Calculated properties

stannite CdCu₂GeSe₄ (I4̄2m) | DFT (r2SCAN) | E_f -0.42 eV per atom
K2PtTe2 (Immm), (001) surface, ending in K over PtTe2 | r²SCAN+rVV10 | mean of the two principal surface stresses (tension positive) -0.1 N/m
BiLa₂ (I4/mmm), (101) facet, top layer La, then Bi | r²SCAN+rVV10 | work function 2.90 eV
PbTe₀.₇₄₃Se₀.₂₅₇ (Fm3̄m), random alloy | hybrid DFT (HSE06) | computed bowing constant of the band gap 0.21 eV